DFT results

A V$_{Al}$-F$_{O}$ pair in alpha-Al$_2$O$_3$ in No. 167 (charge -1, spin 1/2, about C1 symmetry, nucleus: Al with 6 O at 1.83 to 1.99 Å, 1.93 Å from the atom with the most spin) was studied in DD-PBE0 on HSE06 geometries (remark: the isotropic part lacks core polarization), where its ²⁷Al Fermi contact coupling A$_{iso}$ equals -24.1 MHz and its ²⁷Al anisotropic hyperfine constant b (A∥ = a + 2b) equals 1.32 MHz.

Within PBEsol on HSE06 geometries, a N$_{Al}$ center in 2H-AlN (charge +1, spin 1/2, about Cs symmetry, nucleus: Al with 4 N at 1.86 to 2.09 Å, 3.09 Å from the atom with the most spin, mean of 2 alike) (remark: the isotropic part lacks core polarization) is found to have a ²⁷Al Fermi contact coupling A$_{iso}$ of 4.35 MHz and a ²⁷Al anisotropic hyperfine constant b (A∥ = a + 2b) of 0.97 MHz.